First-principles data

| Crystal | Space group | Case | Functional | Remark | Ionization potential [eV] |
|---|---|---|---|---|---|
| In2PAs | Pmn21 | (010) surface, 17.0 Å film | hybrid DFT (HSE06) | - | 5.31 |
| Ga4NP2As | Cm | (010) surface, 7.4 Å film | HSE12 | - | 6.07 |
| monoclinic InGaSe3 | #12 | 2D sheet, 1 layer | EV93 | - | 5.92 |
| CuAsSe2 | - | (100) film, about 8 Å thick (on the ordered crystal's own axes), with P for the outermost As | DFT (r2SCAN) | - | 5.25 |
| monoclinic MgBe2Se3 | #9 | (010) facet, 17.3 Å film | DFT (PBEsol) | - | 5.83 |
| monoclinic aluminum orthoniobate | #13 | (001) facet, 12.2 Å film | hybrid DFT (HSE06) | - | 7.76 |
| elpasolite Rb2NaCrF6 | - | (110) facet, 5.9 Å film | DFT (r2SCAN) | - | 5.16 |
| tetragonal K2NaNbSe4 | #121 | (100) facet, 4.0 Å film | DFT (PBEsol) | - | 5.67 |
| monoclinic CdSnGe2O6 | #15 | (001) facet, 10.5 Å film | DFT (r2SCAN) | - | 5.83 |
| Tl2MnSnCl6 | R-3 | (11-20) surface, 11.1 Å film | DFT-LDA | not the ground state | 5.57 |
| La2CoAlO6 | R-3 | (11-20) surface, 10.7 Å film | HISS | - | 7.56 |
| monoclinic SrScCuTe3 | #11 | (010) facet, 10.5 Å film | DFT (PBEsol) | - | 4.54 |
| rhombohedral magnesium hafnate | #148 | (10-11) facet, 17.5 Å film | DFT (r2SCAN) | - | 6.52 |
| GaAl2N3 | - | thin film exposing the (010) face, about 14 Å thick ({110} on the underlying cubic axes), with In for the outermost Al | AM05 | - | 5.17 |
| rhombohedral Ag2TeCl6 | #148 | 2D sheet, 2 layers | rev-vdW-DF2 | - | 7.00 |
| monoclinic BiInSb2Te6 | #6 | 2D sheet, 1 layer | rev-vdW-DF2 | doubtful | 5.25 |